DFT results

Q: What does DD-RSH-CAM with spin-orbit coupling give for Cu3PSe2S2 [Pc]?
A: The calculated excess of the smallest direct bandgap over the fundamental bandgap at the DD-RSH-CAM level is 0.18 eV.

Q: What does DD-RSH-CAM with spin-orbit coupling give for In2GaN3 [Cc]?
A: The calculated excess of the smallest direct bandgap over the fundamental bandgap at the DD-RSH-CAM level is 0.00 eV.